DFT results

Rb2PuBr6 (Fm-3m) | r2SCAN+rVV10 shifted to the HSE06 gap | long-wavelength refractive index: 1.85 | high-frequency relative permittivity: 3.44 | n at 589 nm: 1.93 | lowest photon energy with direct absorption coefficient α_dir ≥ 1 μm⁻¹: 2.65 eV | theoretical offset of the absorption onset above the band gap: 0.33 eV | lowest photon energy with direct absorption coefficient α_dir ≥ 10 μm⁻¹: 3.60 eV
rhombohedral FeCrY₂ (R3m) | r²SCAN | Vzz(Cr): 0.78 ×10²¹ V/m² | asymmetry parameter of the electric field gradient at Cr: 0.00 | Cr quadrupolar coupling constant CQ (absolute value): 2.83 MHz | highest Cr NQR frequency: 1.41 MHz | Vzz(Fe): 0.23 ×10²¹ V/m² | asymmetry parameter of the electric field gradient at Fe: 0.00